Computed values

r²SCAN+rVV10 predicts that rhombohedral Cs$_3$Pu$_3$SbS$_8$ (space group R$\bar{3}$m) has a nearest-neighbour Pu–S distance of 2.76 angstrom, a nearest-neighbour Sb–S distance of 2.76 angstrom and a nearest-neighbour Cs–S distance of 3.48 angstrom. HSE06 hybrid DFT gives rock-salt neptunium monoselenide a calculated E$_{gap}$ of 0.00 eV. r2SCAN meta-GGA gives rhombohedral AgAu$_2$Sn$_4$ (space group R$\bar{3}$m) a modulus of elasticity in shear of 16.6 GPa, a Young's modulus of 46.4 GPa, a Poisson ratio of 0.40, a volumetric mass density of 9.64 g/cm^3, a hydrostatic bulk modulus of 74.7 GPa and a universal anisotropy index (5G_V/G$_R$ + K$_V$/K$_R$ − 6) of 0.65. r2SCAN meta-GGA predicts that tetragonal ScTaRu (space group I4/mmm) has a ratio of absorption cross-section to particle volume for a small sphere suspended in water at wavelengths of 400 to 700 nm of 9.8 μm²/μm³ and a ratio of absorption cross-section to particle volume for a small sphere suspended in water at wavelengths of 700 to 1350 nm of 3.6 μm²/μm³. r²SCAN shifted to the HSE06 gap predicts that K2HfF6 (space group Fm-3m) has a direct absorption onset at α = 10 μm⁻¹ of 9.97 eV, a coefficient of direct absorption for 589 nm light of 0.00 per μm and an ideal PCE at 0.5 μm absorber thickness (direct transitions only) of 0.0 %. r²SCAN shifted to the HSE06 gap predicts that monoclinic Cs$_2$Cu$_2$Si$_8$O$_{19}$ (space group P2$_1$/m) has a RI (long-wavelength limit) of 1.51, an ε$_{inf}$ of 2.28, an optical constant n at 589 nm of 1.52, a static electronic birefringence of 0.047, a birefringence value (Δn) at λ = 589 nm of 0.052 and an Abbe no. of 65. r²SCAN+rVV10 predicts that hexagonal La$_2$Ir$_2$Te (space group P6$_3$/mmc) has a shortest Ir–Ir bond length of 2.52 angstrom, a nearest-neighbour La–Ir distance of 3.14 angstrom and a nearest-neighbour La–Te distance of 3.37 angstrom. r2SCAN meta-GGA gives trigonal CuPtAsO$_6$ (space group P$\bar{3}$1c) a formation energy from the elements of -0.82 eV atom⁻¹. r²SCAN+rVV10 predicts that monoclinic Ba$_3$Pa$_2$PuAs$_6$ (space group C2/m) has a PDOS(E$_F$) of barium 5d orbitals per eV per atom of Ba of 0.51, a PDOS(E$_F$) of protactinium 6d orbitals per eV per atom of Pa of 0.34, a PDOS(E$_F$) of protactinium 5f orbitals per eV per atom of Pa of 1.89, a PDOS(E$_F$) of plutonium 6d orbitals per eV per atom of Pu of 0.46, a PDOS(E$_F$) of plutonium 5f orbitals per eV per atom of Pu of 1.08 and a PDOS(E$_F$) of arsenic 4s orbitals per eV per atom of As of 0.001. r2SCAN meta-GGA gives tetragonal Y$_3$MgIn$_2$ (space group P4/mmm) a reflectivity (450 nm) of 59 %, a reflectivity (550 nm) of 57 %, a reflectivity (633 nm) of 61 % and a reflectivity (650 nm) of 62 %. r2SCAN meta-GGA predicts that orthorhombic Pt$_2$ZrIn (space group Pmmn) has a PDOS(E$_F$) of platinum 5d orbitals per eV per atom of Pt of 0.35, a PDOS(E$_F$) of zirconium 4d orbitals per eV per atom of Zr of 0.88, a PDOS(E$_F$) of indium 5s orbitals per eV per atom of In of 0.042 and a PDOS(E$_F$) of indium 5p orbitals per eV per atom of In of 0.43. r²SCAN+rVV10 gives monoclinic C$_7$H$_5$MnNO$_5$ (space group P2$_1$/c) a formation energy from the elements of -0.68 eV atom⁻¹. r²SCAN+rVV10 predicts that monoclinic NaTl$_2$InBr$_4$ (space group P2/m) has a mean atoms-in-molecules (AIM) basin volume for Na of 10.4 Å³, a mean atoms-in-molecules (AIM) basin volume for Tl of 32.8 Å³, a mean atoms-in-molecules (AIM) basin volume for In of 29.9 Å³ and a mean atoms-in-molecules (AIM) basin volume for Br of 40.1 Å³. r2SCAN meta-GGA gives arsenopyrite-type RhP2 (space group P21/c) a B/G of 1.52, a P-wave velocity V$_P$ of 7.50 km/s, a transverse sound velocity of 4.44 km/s, an average sound velocity of 4.92 km/s, a Debye characteristic temperature of 592 K and a lower limit of lattice thermal conductivity of 1.5 W/(m·K). r2SCAN meta-GGA gives LaCrAsO (space group P4/nmm) a nearest-neighbour La–O distance of 2.38 angstrom and a nearest-neighbour Cr–As distance of 2.53 angstrom. r2SCAN meta-GGA gives trigonal WMo$_2$ (space group P$\bar{3}$m1) a worst-axis ρ$_{0λ}$ of 7.55 ×10⁻¹⁶ Ω m². r2SCAN meta-GGA gives monoclinic K$_3$Th$_2$NpN$_6$ (space group C2/m) a number of electrons in occupied 6d states per Np atom of 1.9, a mean energy of the filled neptunium 6d states measured from the valence band edge of -2.72 eV, a number of electrons in occupied 5f states per Np atom of 3.7, a mean energy of the filled neptunium 5f states measured from the valence band edge of -1.50 eV, a number of electrons in occupied 2p states per N atom of 3.9 and a mean energy of the filled nitrogen 2p states measured from the valence band edge of -1.78 eV. r²SCAN + SOC gives orthorhombic Ba$_3$AgF$_7$ (space group Cmcm) a spin splitting ΔE$_{VB}$ of 0.00 meV, a valence-band spin-splitting constant of 0.00 eV Å, a spin splitting Δ$_{CB}$ of 0.00 meV and a spin-splitting parameter α of the conduction band of 0.00 eV Å. r2SCAN meta-GGA predicts that rhombohedral Sc$_2$AlCrS$_6$ (space group R3) has a saturation magnetic polarisation J$_s$ of 0.18 T. r²SCAN+U predicts that Ba2CeCrO6 (space group #139) has a calculated E$_{gap}$ of 0.67 eV. r²SCAN+rVV10 predicts that the 151Eu Mössbauer resonance in orthorhombic BaEuMgTe$_3$ (space group Cmcm) has a δ$_{IS}$ (Eu, rel. to EuF$_3$) of -12.0 mm/s, an electric quadrupole interaction parameter eQV_zz for europium of 1.81 mm/s, a V$_{zz}$ at the Eu nucleus of 1.44 ×10²¹ V/m² and a europium electric field gradient (EFG) asymmetry parameter of 0.33. r2SCAN meta-GGA gives EuNiN (space group P42/mmc) a formation energy from the elements of -0.82 eV atom⁻¹. r2SCAN meta-GGA predicts that tetragonal Mg$_4$Pd$_{15}$Sb (space group P4/mmm) has a volume per atom of 15.4 A^3/atom. r²SCAN+rVV10 predicts that trigonal Ra$_3$Te$_2$Se (space group P$\bar{3}$m1) has an electron DOS effective mass of 1.0 mₑ, a N$_c$ at 300 K of 2.5e+19 cm⁻³, an E$_{CB2}$ − E$_{CB1}$ of 1.19 eV, a hole mass of 0.95 mₑ, a density-of-states mass m$_d$* for holes of 1.7 mₑ and an effective density of states for holes at T = 300 K of 5.4e+19 cm⁻³. r2SCAN meta-GGA gives orthorhombic Zr$_3$PtC (space group Cmcm) a real permittivity ε′ at 633 nm of -2.0 and an imaginary permittivity ε″ at 633 nm of 20. r²SCAN+rVV10 shifted to the HSE06 gap predicts that rhombohedral Cs$_2$Re$_2$S$_5$ (space group R$\bar{3}$c) has a RI at 589 nm (polarization ⊥ c) of 2.74 and a RI at 589 nm (along c) of 2.66. r2SCAN meta-GGA gives monoclinic Zr$_3$Pd$_4$As$_4$ (space group Pm) a nearest-neighbour Pd–As distance of 2.47 angstrom and a nearest-neighbour Zr–As distance of 2.65 angstrom. r2SCAN meta-GGA predicts that monoclinic K$_2$TeClF$_5$ (space group P2$_1$/c) has an energy separation ΔE to the next valence band of 0.00 eV. r2SCAN meta-GGA gives tetragonal Ca$_5$Ga (space group P4/mmm) a nearest-neighbour Ca–Ga distance of 3.19 angstrom and a shortest Ca–Ca bond length of 3.49 angstrom. r2SCAN meta-GGA predicts that BaCu4Zn9 (space group I4/mcm) has an unscreened free-carrier plasma energy ħω_p of 4.24 eV, a minimum unscreened plasma energy over polarizations of 3.98 eV, a lowest-energy plasmon of 11.42 eV, a LSPR quality factor −ε′/ε″ (λ = 633 nm) of 0.33, a fraction of incident sunlight absorbed by an opaque specimen of 32 % and a visible transmittance T$_{vis}$ at a film thickness of 10 nm of 21 %. r²SCAN+rVV10 gives Na2TlInSe4 (space group I-4) an electron effective mass of 0.27 mₑ. r2SCAN meta-GGA gives cubic PuPt$_5$ (space group F$\bar{4}$3m) a volumetric mass density of 19.3 g/cm^3.